formula	symmetry	case	theory	remark	result
beta-Ga2O3	C2/m	Li on Ga's site next to Ti on Ga's site, charge +1, spin 1, on the Ga site with 4 O at a mean 1.84 Å and the Ga site with 6 O at a mean 2.00 Å, about C1 symmetry	HSE	-	total spin population on the Ga atoms -0.04 electrons; total spin population on the Li atoms -0.01 electrons; total spin population on the O atoms 2.05 electrons; total spin population on the Ti atoms 0.00 electrons
α-quartz SiO₂	-	lithium interstitial neighboring gallium at the silicon position (Liᵢ–Ga_Si), charge -1, spin 1/2, about C1 symmetry	DD-PBE0 on HSE06 geometries	this charge is never the stable one	total spin population on the Ga atoms 0.50 electrons; total spin population on the Li atoms 0.00 electrons; total spin population on the O atoms 0.47 electrons; total spin population on the Si atoms 0.03 electrons
rock-salt MgO	-	gallium at the magnesium position neighboring gallium at the magnesium position (Ga_Mg–Ga_Mg), charge -1, spin 1/2, about C2h symmetry	DD-PBE0 on HSE06 geometries	this charge is never the stable one	total spin population on the Ga atoms 0.52 electrons; total spin population on the Mg atoms 0.02 electrons; total spin population on the O atoms 0.46 electrons
wurtzite GaN	P63mc	Zn on Ga's site next to a vacancy of Ga, charge -1, spin 3/2, about C1 symmetry	PBEsol on HSE06 geometries	-	total spin population on the Ga atoms 0.02 electrons; total spin population on the N atoms 2.96 electrons; total spin population on the Zn atoms 0.02 electrons
zinc-blende GaP	F4̄3m, #216	gallium on the phosphorus site (Ga_P), charge 0, spin 1, about C3v symmetry	HSE	the ground state is unsure	total spin population on the Ga atoms 1.32 electrons; total spin population on the P atoms 0.68 electrons
zinc-blende InP	-	gallium at the phosphorus position (Ga_P), charge 0, spin 1, about C3v symmetry	PBEsol on HSE06 geometries	the ground state is unsure	total spin population on the Ga atoms 0.52 electrons; total spin population on the In atoms 0.60 electrons; total spin population on the P atoms 0.87 electrons